Simulation summary

| Compound | Method | Calculated E$_{gap}$ [eV] |
|---|---|---|
| half-Heusler PtTmSb | HSE12s | 0.0 |